vdW-DF-C09 predicts that Rh4Ni3Ge(100) surface (space group #139) (3.8 Å thick film) has a vacuum work function of 4.92 eV.

PBEsol predicts that Ca2SiGeO6 (space group #225) has a one-third of the trace of the high-frequency dielectric tensor of 4.061, a mean long-wavelength refractive index of 2.015 and a birefringence n∥ − n⊥ relative to the optic axis of 0.000.

r2SCAN+SOC predicts that Ca3PdIn3Ge2 (space group #157) (remark: doubtful: the k-mesh, or the interpolation on it, may be too coarse) has a density of states within about 0.4 eV of the Fermi energy of 0.311 states/eV per atom.

rev-vdW-DF2 gives the (11-20) surface of GaAl2B2As5 (space group R3m) (3.8 Å film) an ionisation energy of 5.36 eV.

PBEsol predicts that a neutral As vacancy defect in SrCr2As2 (space group #139) (25-atom simulation cell, with respect to the elemental phases) (remark: not the ground state; doubtful) has an E_f of 2.83 eV.

r²SCAN predicts that B substituting for N in Ba2CoAgN (space group #123) (sublattice concentration 1/6) has a substitution energy E_sub of 2.76 eV.

r2SCAN+SOC predicts that a neutral Zn-on-Hg antisite (site 1 of 2) in MgHg2Zn2Te5 (space group Cm) (30-atom cell, from the pure elements) (remark: doubtful: it includes the strain energy of another functional's geometry) has an E_f of -0.68 eV.

r²SCAN gives a neutral Ir vacancy defect (next to 10 Ir and 2 Zn) in Ir7Zn (space group #225) (supercell of 32 atoms, under zinc-rich conditions) (remark: doubtful) an E_f of 1.76 eV.

SCAN predicts that a neutral Si-on-Ge antisite in GeSiN2O (space group #25) (40-atom simulation cell, with respect to the elemental phases) (remark: doubtful: it includes the strain energy of another functional's geometry) has an E_f of -3.03 eV.

rVV10 gives N substituting for S (site 3 of 5) in Zr3Ti2S10 (space group #2) (sublattice concentration 1/20) a substitution energy E_sub of 1.40 eV.

PBEsol predicts that V3Mo2Rh (space group P4/mmm) has a lowest ω_opt(Γ) (< 0 if imaginary) of 85.94 1/cm.

OFR2 predicts that a neutral Sc vacancy in ScHfN2 (space group R-3m) (28-atom cell) has a density of states within about 0.4 eV of the Fermi energy of 0.198 states/eV per atom.

r²SCAN gives a neutral Pt-on-Pd antisite in CaPt3PdB (space group #191) (36-atom simulation cell, with respect to the elemental phases) an E_f of -0.05 eV.

PBEsol predicts that MnSn2 (space group I4/mcm) has a length of lattice vector a of 6.507 Å and a lattice parameter c of 5.318 Å. Experimentally, it has a = 6.659 Å (CuAl2 (C16) type, X-ray diffraction).

PBEsol predicts that the (10-10) surface of C14 Mg2Lu (space group P63/mmc) (10.2 Å film) has a vacuum work function of 3.52 eV.

HSE06 predicts that a neutral Al-on-Ti antisite (next to 2 Al, 4 Au and 6 Ti) in Ti5Au2Al (space group #139) (32-atom simulation cell, with respect to the elemental phases) (remark: doubtful: it includes the strain energy of another functional's geometry) has an E_f of -0.19 eV.